Computed values

We ran r2SCAN on r2SCAN+rVV10 geometries on 2H-MoTe$_2$:Br (P63/mmc, [Br] = 5.4×10²⁰ cm⁻³, 2.08% of Te sites) (bulk van der Waals crystal, ordered neutral dopants, lattice fixed at undoped-host r2SCAN+rVV10 values, m (Cs) site, without spin-orbit coupling) (remark: not checked against measurements; another form is close in energy, and other methods may prefer it) and found that its E$_c$(K) − E$_{CBM}$ in the undoped host is 0.139 eV, its doped-minus-undoped energy of the conduction valley at K relative to the conduction band edge is -0.005 eV, its energy depth of the K valence valley under the valence band edge, undoped host is 0.071 eV and its Δ(E$_{VBM}$ − E_K) of the valence valley at K on doping is -0.012 eV.
We ran r2SCAN on the recoil ejection of H from the surface of Si(111) with a monolayer of H in on-top sites (one per top-layer Si) (H on top of the slab with 1 H-Si bond to the surface, kicked 50° off the outward normal along a random unobstructed azimuth, 1.15 nm² lateral cell, 0 K) and found that its d(H–Si) for the bond to the surface before the kick is 1.50 angstrom and its Bader charge on the kicked H atom before the kick is -0.61 e.
When Si replacing C at the Si-core 30-degree Shockley partial dislocation in the basal plane of hexagonal SiC (P6$_3$mc) (4H polytype, Burgers vector 1/3⟨1-100⟩, line along ⟨11-20⟩, glide plane (0001), core structure: glide set, with its core atoms paired along the line, one defect per 12.3 Å of line) is calculated with HSE06 on r2SCAN geometries (remark: the same calculation in r2SCAN missed its lab check in Si), the dislocation binding energy for a Fermi level 0.72 eV above the valence band maximum, positive if attractive is 1.41 eV and the dislocation binding energy for a Fermi level 2.96 eV above the valence band maximum, positive if attractive is 1.41 eV.
We ran PBEsol on r2SCAN geometries on a single Ti atom inserted into an amorphous SiCN:H network with 39 at.% H (E$_F$ halfway between the valence and conduction band edges) (remark: not checked against measurements; the glass is a bond-switching model; no lower charge was tried; this method may prefer other sites) and found that its lowest-energy charge state is 0.00 e.